Simulation summary

At the HSE06 ΔSCF on r2SCAN+rVV10 geometries level, a surface Zn atom (bonded to 4 O; 1.3 Å below the adsorbate-free surface's top heavy atom) beside the adsorbed product of the step O-H* + GaCl3 → O-GaCl2* + HCl on hydroxylated wz-ZnO(0001) (5.6 μ-OH nm⁻²) (coverage 0.92 per nm²) (remark: its lab check passed, but had no case like this; the slab has an unscreened polarization field; the slab's own field lowers the top's lines by roughly 0.2 eV against the substrate's; its calibration, in a metal, may not carry over; the product may have lower forms) shows a Zn 2p3/2 binding energy (referenced to the vacuum level of the adsorbate-free surface, calibrated to one measured line) of 1024.84 eV.